## C on N's site near the interface of Al2O3 on GaN(0001), 6.1 Å into the GaN from interface 2, the N face, (000-1), of GaN against Al2O3
HISS results
remark: one site in one model; shallow levels aren't counted
thermodynamically stable charge state for EF at the GaN valence band maximum: 1 e
stable charge state for the Fermi level at the GaN conduction band minimum: -1 e

## nitrogen vacancy near the HfO2/GaN(0001) interface, 6.2 Å deep in GaN from interface 2, the N-polar (000-1) face of GaN in contact with HfO2, 4-fold Ga coordinated
HISS results
remark: one site in one model; shallow levels aren't counted
thermodynamically stable charge state for EF at the GaN valence band maximum: 3 e
stable charge state for the Fermi level at the GaN conduction band minimum: -1 e

## interstitial H near the interface of Al2SiO5 on GaN(0001), 2.5 Å into the amorphous Al2SiO5 from interface 1, the Ga face, (0001), of GaN against Al2SiO5, bonded to 1 O at charge +1, bonded to 1 Al + 1 Si at charge -1
TASK results
remark: one site in one model; shallow levels aren't counted; includes a wider rearrangement of the stack
thermodynamically stable charge state for EF at the GaN valence band maximum: 1 e
stable charge state for the Fermi level at the GaN conduction band minimum: -1 e

## F on N's site with added H near the interface of SiO2 on the polar faces of GaN, 3.2 Å into the GaN from its (0001) gallium-face interface with SiO2 (interface 1)
r²SCAN results
remark: one site in one model; shallow levels aren't counted; its depth differs with its charge
thermodynamically stable charge state for EF at the GaN valence band maximum: 3 e
stable charge state for the Fermi level at the GaN conduction band minimum: 1 e